optB86b-vdW gives Hg3PoF6 (#148) a mean atomic volume of 19.3 Å^3/atom.
r2SCAN+rVV10 predicts that KLa3O2N2 (Cm) has a signed distance to the hull of all other phases (positive above) of 0 meV/atom.